Formula, System, Method, Remark, "lg of the substrate-to-substrate uptake rate ratio, Mo(110) divided by AlN, T = 250 °C", "lg of the substrate-to-substrate uptake rate ratio, Mo(110) divided by AlN, T = 400 °C"
bare Mo(110) vs. AlN(0001) with θ(NH2) = 0.75 and θ(NH3) = 0.25 per top Al atom, "initial uptake of MoCl5 after the inhibitor pyridine (100 Pa; a layer with a one-molecule gap in each cell wherever it stays), at 10 Pa precursor", transition-state theory on rev-vdW-DF2//r²SCAN+rVV10 (no better than guessing on published processes), "this method missed its lab check on sticking probabilities; first steps on ideal surfaces, not a film's selectivity; this approach missed its lab check on selectivity; uptake on AlN may be too low; uptake on Mo(110) may be too high", 4.6, 4.5